rhombohedral Pb2ZrTiO6 (R3m), La incorporated on the Pb sublattice, on the 3a site with 9 O neighbours at a mean 2.77 Å
functional: DD-RSH-CAM
remark: a lower state may be missing; a further charge may be stable; this method missed its lab check
maximum stable charge state, q_max: 1 e
q_min (lowest stable charge state): 0.00 e

tungstenite (WS2) (P63/mmc), interstitial Au
functional: DD-RSH-CAM
remark: a lower state may be missing; this method missed its lab check
maximum stable charge state, q_max: 1 e
q_min (lowest stable charge state): -1 e